First-principles data

HISS run on Cu₈Pd(100) surface (space group I4/mmm, no. 139), t_film = 15.3 Å finished: work function Φ = 4.24 eV
MACE-MPA-0 (machine-learned potential) run on chalcopyrite CuBS₂, substitutional tellurium impurity at the boron site, 1/8 substitution finished: substitutional energy = 3.00 eV